formula; symmetry; method; net moment [μB/atom]
Bi2Sr6AsSe; P2_1/c, No. 14; r2SCAN+rVV10; 0.10
RbPb2PuBr8 (rubidium lead plutonium bromide); P2/m, No. 10; r2SCAN+rVV10; 0.42
Gd2PuO6 (gadolinium plutonium oxide); P-3m1, No. 164; r2SCAN meta-GGA; 1.78
intermetallic ZrMn2; R-3m, No. 166; r2SCAN meta-GGA; 0.72
V3O2Te4; C2/m; r2SCAN+rVV10; 0.60
intermetallic RuIrZnGa; F-43m, No. 216; r2SCAN meta-GGA; 0.05
O3-type sodium chromite; -; r2SCAN+U; 0.00
Sc12Co5Sn; Immm; r2SCAN meta-GGA; 0.02
La2Ge; P-62m; r2SCAN meta-GGA; 0.65
intermetallic LaYMg2; P4/mmm, No. 123; r2SCAN meta-GGA; 0.01
GaPuF6 (gallium plutonium fluoride); Fm-3m, No. 225; r2SCAN+U; 0.62
CaAg2US4; Cm; r2SCAN meta-GGA; 0.25
intermetallic Ti6RhZn; Pm-3, No. 200; r2SCAN meta-GGA; 0.47
URu4B4; I41/acd; r2SCAN meta-GGA; 0.00
ScFeSr2AsO3; P4/nmm, No. 129; r2SCAN meta-GGA; 0.00
OsBaO4I; C2/m, No. 12; r2SCAN+rVV10; 0.00
Ce3Cr2N6 (cerium chromium nitride); I4/mmm, No. 139; r2SCAN meta-GGA; 0.00
intermetallic Ba3IrPt; R-3m, No. 166; r2SCAN+rVV10; 0.12
CoBa3N2F; P4/mmm, No. 123; r2SCAN meta-GGA; 0.00
CuZnPdF6 (copper zinc palladium fluoride); C2/c, No. 15; r2SCAN+U; 0.11
FeLi4SbTe2O12; P1, No. 1; r2SCAN+U; 0.00
CaScPu2O8 (calcium scandium plutonium oxide); Pmmn, No. 59; r2SCAN meta-GGA; 0.42
intermetallic ScTi5Co6; Immm, No. 71; r2SCAN meta-GGA; 0.39
intermetallic Eu2Mg17; P6_3/mmc, No. 194; r2SCAN meta-GGA; 0.01
RuBa2OF6; Cc, No. 9; r2SCAN meta-GGA; 0.00
Li2Sc2PaSe6 (lithium scandium protactinium selenide); C2/m, No. 12; r2SCAN meta-GGA; 0.09
BaMn4Sb12 (barium manganese antimonide); Im-3, No. 204; r2SCAN+rVV10; 0.00
TiCo3P2 (titanium cobalt phosphide); C2/m, No. 12; r2SCAN meta-GGA; 0.00
MnSnS4 (manganese tin sulfide); P2/m, No. 10; r2SCAN+rVV10; 0.00
Cu3Ti2Ta2O12 (copper titanium tantalum oxide); C2/m, No. 12; r2SCAN meta-GGA; 0.00
TlCdFeCl5 (thallium cadmium iron chloride); C2/c, No. 15; r2SCAN+U+rVV10; 0.00
CuHfF6 (copper hafnium fluoride); Fm-3m, No. 225; r2SCAN meta-GGA; 0.12